- NiAuTe4 in P2/m, neutral H interstitial, 24-atom cell, from the pure elements: BEEF-vdW (remark: doubtful: it includes the strain energy of another functional's geometry) defect formation energy 0.82 eV
- Pd3Au2In2Sn in R3m: DFT (r2SCAN) DOS near E_F (about ±0.2 eV) 0.339 states/eV per atom
- HfTa₄Nb₅(110) in P4/mmm, #123, 9.3 Å slab: DFT (r2SCAN) average nearest-neighbor distance ⟨d_NN⟩ 2.754 Å, distance between the top and bottom atomic planes of the slab 7.049 Å, shortest interatomic distance 2.707 Å
- HfZrS2Se2 in P21/m, sheet, 2 layers: HISS calculated minimum vertical band gap 1.836 eV
- AgAuS₂ in P1̄, #2, substitutional Cu impurity at the Ag site, 1/9 substitution: PBEsol+D3 (remark: doubtful: it includes the strain energy of another functional's geometry) substitutional energy 0.04 eV
- Mg₆In₂N(111) in Fm3̄m, #225, 5.1 Å slab: r²SCAN+D3(BJ)-ATM+SOC (remark: doubtful) DOS near E_F (about ±0.2 eV) 0.473 states/eV per atom
- Ca₂AuGa(110) in Fm3̄m, #225, 5.1 Å slab: DFT (PBEsol) vacuum work function 3.08 eV
- SrPd₄Si₂(001) in P4₂/mnm, #136, 3.8 Å slab: hybrid DFT (HSE06) (remark: doubtful) DOS near E_F (about ±0.2 eV) 0.486 states/eV per atom